DFT results

DFT (r2SCAN) predicts that orthorhombic TiIrSn (No. 62) has a nearest-neighbour Ir–Sn distance of 2.66 Å and a nearest-neighbour Ti–Ir distance of 2.67 Å.
DFT (r2SCAN) gives orthorhombic Sc2Ni2Ge3 (No. 63) a nearest-neighbour Ni–Ge distance of 2.34 Å, a nearest-neighbour Sc–Ni distance of 2.75 Å and a nearest-neighbour Sc–Ge distance of 2.79 Å.
DFT (r2SCAN) predicts that cubic YMgAg2 (No. 225) has a nearest-neighbour Mg–Ag distance of 3.02 Å and a nearest-neighbour Y–Ag distance of 3.02 Å.
r2SCAN+rVV10 gives trigonal RbNdSnBr6 (No. 149) a nearest-neighbour Nd–Br distance of 2.90 Å, a nearest-neighbour Sn–Br distance of 2.97 Å and a nearest-neighbour Rb–Br distance of 3.38 Å.
DFT (r2SCAN) predicts that monoclinic Ba2Pt2Ga (No. 15) has a nearest-neighbour Pt–Ga distance of 2.62 Å and a nearest-neighbour Ba–Pt distance of 3.21 Å.
DFT (r2SCAN) predicts that monoclinic Ti6MnAl3 (No. 11) has a nearest-neighbour Ti–Mn distance of 2.75 Å, a Ti–Ti nearest-neighbor distance of 2.76 Å and a nearest-neighbour Ti–Al distance of 2.79 Å.
DFT (r2SCAN) predicts that orthorhombic Cu4Au3Zn4 (No. 71) has a Cu–Cu nearest-neighbor distance of 2.41 Å, a nearest-neighbour Cu–Zn distance of 2.44 Å and an Au–Au nearest-neighbor distance of 2.75 Å.
DFT (r2SCAN) gives orthorhombic Sr5Pt2Ag2 (No. 64) a Pt–Pt nearest-neighbor distance of 2.84 Å, a nearest-neighbour Sr–Pt distance of 3.20 Å and a nearest-neighbour Sr–Ag distance of 3.30 Å.
DFT (r2SCAN) predicts that tetragonal Fr2RbPdF6 (No. 139) has a nearest-neighbour Pd–F distance of 1.97 Å, a nearest-neighbour Rb–F distance of 2.67 Å and a nearest-neighbour Fr–F distance of 3.28 Å.
DFT (r2SCAN) gives tetragonal La2MgInN (No. 123) a nearest-neighbour Mg–N distance of 2.26 Å, a nearest-neighbour La–N distance of 2.58 Å and a nearest-neighbour La–In distance of 3.43 Å.
r2SCAN+U+rVV10 predicts that KUVCl6 (P-31c) has a nearest-neighbour V–Cl distance of 2.51 Å, a nearest-neighbour U–Cl distance of 2.76 Å and a nearest-neighbour K–Cl distance of 3.07 Å.
DFT (r2SCAN) predicts that hexagonal Zr2CrFe3 (No. 194) has a Fe–Fe nearest-neighbor distance of 2.47 Å, a nearest-neighbour Cr–Fe distance of 2.54 Å and a nearest-neighbour Zr–Cr distance of 2.94 Å.